Calculated properties

r2SCAN+rVV10 run on bare α-quartz SiO2(0001), closed by siloxane bridges, etch step (*O)4Si + HF(g) → (*O)3SiF + *OH (HF breaking the Si-O back bond), cell area 1.44 nm² finished: Si-F distance of the newly formed bond in the product = 1.62 Å, O-H distance of the newly formed bond in the product = 0.96 Å
r2SCAN+rVV10 run on mono-H-terminated Si(100)-(2×1) (one H bonded to each dimer atom), etch step (*Si)2(*SiH)SiH + HF(g) + H2O(g) → (*Si)2SiHF + *SiH2 + H2O(g) (HF breaking the Si-Si dimer bond, with H2O as the proton's relay), cell area 1.18 nm² finished: Si-F distance of the newly formed bond in the product = 1.61 Å, Si-H distance of the newly formed bond in the product = 1.48 Å
r2SCAN+rVV10 run on β-Si3N4(0001) with 6.0 OH and 6.0 NH per nm², etch step (*N)2(*NH)Si(OH) + HF(g) + HF(g) → (*N)2(*NH)SiF + HF(g) + H2O(g) (HF replacing OH, with a second HF as the proton's relay), 1.50 nm² cell (remark: the surface is metastable, as it has a lower form) finished: product Si-F bond length (new bond) = 1.60 Å